Calculations on ordered YAs0.25P0.5Sb0.25 [Cmmm, No. 65] with vdW-DF-C09 yield an average DOS within approximately ±0.4 eV of the Fermi level of 0.135 states/eV per atom. Calculations on the (10-10) surface of FeCo3Ni8 [P-31m] (3.7 Å film) with DFT (LDA) (remark: doubtful: it includes the strain energy of another functional's geometry) yield a surface energy of 3.50 J m-2. With r2SCAN+rVV10, we obtain for a neutral missing molybdenum atom (VMo) (site 3 of 3) in TiMo3Te8 [Pmm2, No. 25] (simulation box of 24 atoms) an average DOS within approximately ±0.4 eV of the Fermi level of 0.405 states/eV per atom. With DFT-HSE06, we obtain for a (101)-oriented film of Ti3MoCo2 (~9 Å slab cut parallel to {310} of the cubic parent structure, with Rh occupying the outermost Co sites) a calculated energy band gap of 0.00 eV. With r2SCAN+SOC, we obtain for As substituting for Ru in RuO2 [Pa-3] (1 in 8) an average DOS within approximately ±0.4 eV of the Fermi level of 0.558 states/eV per atom. With DFT-r2SCAN, we obtain for Ga substituting for Zn in Y2ZnAl [Fm-3m] (1 in 8) a cell parameter a of 7.182 Å, an average bond length at the dopant site (8 nearest neighbors) of 3.111 Å and a relative change in mean atomic volume of 0.018 %. With r2SCAN+D3(BJ)-ATM, we obtain for a (11-20)-oriented surface of Pt3Pd2Zn4 [P-3m1, No. 164] (8.5 Å thick layer) a work function φ of 4.89 eV. Calculations on a (11-20)-oriented surface of Zr4RuAlC2 [P-6m2, No. 187] (4.9 Å thick layer) with DFT-PBEsol yield a surface energy of 2.27 J m-2.